First-principles data

According to HSE06 hybrid DFT, interstitial Ir in α-Al2O3 (R-3c) (charge -2, spin 1/2, about C1 symmetry, nucleus: O with 4 Al at 1.81 to 2.14 Å, 4.48 Å from the atom with the most spin) (remark: a lower, rearranged state exists) has a local p-channel spin population (PAW-sphere projection) of 0.009 electrons.
At the HSE06 hybrid DFT level, the Mg$_\text{Zr}$-N$_\text{O}$ associate in monoclinic zirconia (charge +2, spin 1/2, on the O site with 3 Zr at a mean 2.09 Å, about C1 symmetry, nucleus: O with 1 N at 1.36 Å and 2 Zr at 2.17 to 2.28 Å, 1.36 Å from the atom with the most spin) shows a local p-channel spin population (PAW-sphere projection) of 0.090 electrons.
According to HSE06 hybrid DFT, Ba on Hf's site next to interstitial Li in monoclinic HfO2 (P21/c) (charge 0, spin 1/2, about C1 symmetry, nucleus: O with 1 O at 2.06 Å and 3 Hf at 2.13 to 2.30 Å, with the most spin) (remark: this charge is never the stable one) has a local p-channel spin population (PAW-sphere projection) of 0.515 electrons.
At the HSE06 hybrid DFT level, the Ge$_\text{Al}$-V$_\text{Al}$ associate in aluminum nitride (charge 0, spin 1, about C1 symmetry, nucleus: N with 3 Al at 1.87 to 1.88 Å, with the most spin) shows a local p-channel spin population (PAW-sphere projection) of 0.508 electrons.